hexagonal OsIr<sub>3</sub> (space group P6<sub>3</sub>/mmc)
functional: r2SCAN
theoretical E<sub>gap</sub>: 0.00 eV

monoclinic Hf<sub>2</sub>ZrO<sub>6</sub>(31-1) (space group P2<sub>1</sub>/c), against: InP
functional: band alignment (HSE06, as a correction to r²SCAN)
conduction-band discontinuity ΔE<sub>C</sub> with respect to InP (HSE06 hybrid functional): 1.73 eV
valence-band discontinuity ΔE<sub>v</sub> seen by holes from InP (HSE06 hybrid functional): 2.31 eV
HSE06 barrier min(Φ<sub>e</sub>, Φ<sub>h</sub>) for injection from InP at the most stable surface: 1.73 eV

hexagonal CsIrO<sub>3</sub> (space group P6<sub>3</sub>/mmc)
functional: r²SCAN, with faces that a learned potential relaxed and DFT didn't
formation energy of a 5 nm nanoparticle from MLIP-relaxed slabs (no DFT relaxation): -1.122 eV atom⁻¹

rhombohedral Ni<sub>4</sub>Al<sub>7</sub>Se<sub>2</sub>(0001) (space group R-3m), treated as non-magnetic
functional: r2SCAN
surface formation energy: 0.74 J m-2

trigonal Sr<sub>4</sub>Cd<sub>2</sub>As<sub>2</sub>Se<sub>3</sub> (space group P-3m1)
functional: r²SCAN+rVV10
crystal density: 5.16 g cm⁻³
ΔE vs. competing phases: 1 meV atom⁻¹
E<sub>coh</sub>: 3.90 eV atom⁻¹

monoclinic RbBiO<sub>2</sub> (space group C2/c)
functional: r2SCAN
ΔH<sub>f</sub>: -1.47 eV atom⁻¹

CuTa12Mo11O48 (space group C2)
functional: PBE0
crystal density: 7.96 g cm⁻³
ΔE vs. competing phases: 55 meV atom⁻¹

tetragonal YRh<sub>2</sub>Si<sub>2</sub> (space group I4/mmm)
functional: r2SCAN
bulk modulus: 165 GPa

trigonal PbY<sub>6</sub>Ge<sub>2</sub>S<sub>14</sub> (space group P3)
functional: r2SCAN
average volume per atom: 21.9 Å³/atom

tetragonal TlCrO<sub>4</sub>Cl (space group P4/n)
functional: r²SCAN+U
average volume per atom: 17.8 Å³/atom

rhombohedral Th<sub>9</sub>In<sub>2</sub>As<sub>8</sub>(10-119) (space group R-3m)
functional: r2SCAN
r2SCAN E<sub>ads</sub>(H<sub>2</sub>, molecular): -0.21 eV

GaTh2GeTe2 (space group Immm)
functional: r2SCAN
magnetization M: 0.00 μ_B/atom

trigonal ZrSeS (space group P3m1)
functional: r²SCAN+rVV10
crystal elongation from the Wulff construction: 1
nanoparticle formation energy (size 5 nm): -1.591 eV atom⁻¹

Rb2Hf6C3O6 (space group P21/c)
functional: r2SCAN
crystal density: 8.95 g cm⁻³
E<sub>coh</sub>: 7.02 eV atom⁻¹
N(E<sub>F</sub>): 0.148 per eV per atom

trigonal Ta<sub>3</sub>C<sub>2</sub>(01-17) (space group P-3m1)
functional: r2SCAN
r²SCAN adsorption energy of F: -2.53 eV

tetragonal ordered Ba<sub>0.5</sub>Sr<sub>0.5</sub>HfO<sub>3</sub>(100) (space group P4/mmm)
functional: r2SCAN
surface formation energy: 1.24 J m-2

BaHf(BO3)2 (space group R-3c)
functional: r2SCAN
magnetization M: 0.00 μ_B/atom

orthorhombic Na<sub>2</sub>IrN (space group Immm)
functional: r2SCAN
average volume per atom: 17.7 Å³/atom

tetragonal Fe<sub>2</sub>Pt<sub>4</sub>Si (space group P4/mmm)
functional: r2SCAN
ΔH<sub>f</sub>: -0.50 eV atom⁻¹

monoclinic Zr<sub>19</sub>C<sub>16</sub>As<sub>4</sub>(106) (space group C2/m)
functional: r2SCAN
surface formation energy: 1.85 J m-2

Cu2HgSiTe3Se (space group Cm)
functional: r²SCAN+rVV10
ΔH<sub>f</sub>: -0.17 eV atom⁻¹

tetragonal Lu<sub>2</sub>MgZrN<sub>4</sub> (space group I4/mmm)
functional: r2SCAN
crystal density: 8.70 g cm⁻³
ΔE vs. competing phases: 23 meV atom⁻¹
E<sub>coh</sub>: 6.22 eV atom⁻¹

orthorhombic In<sub>2</sub>AlN<sub>3</sub> (space group Imm2)
functional: r2SCAN
rigidity modulus: 75 GPa
Young's modulus E: 194 GPa

monoclinic Zn<sub>4</sub>FeAlO<sub>7</sub> (space group P2/m)
functional: r²SCAN+U
maximum on-site magnetic moment: 3.75 Bohr magnetons
J<sub>s</sub>: 0.00 T
ferromagnetic stabilization energy relative to the lowest competing magnetic order: -90 meV per magnetic atom